At the LAK level, CoAsS3 in C2/m (at the lattice parameters of CoPS3) shows a DOS within ~0.2 eV of EF of 0.120 states/eV per atom. At the hybrid DFT (HSE06) level, FePd4Ni4 in C2/m ((100) plane strained biaxially by -2%) shows a magnetization M of 0.92 μB/atom. At the hybrid DFT (HSE06) level, monoclinic BaBiO3 in C2/m shows a computed VBM–CBM gap of 0.89 eV. At the r2SCAN+rVV10 level, Co2NiIr2Al5 in P1 (chemically ordered, Cm) shows a magnetization M of 0.18 μB/atom.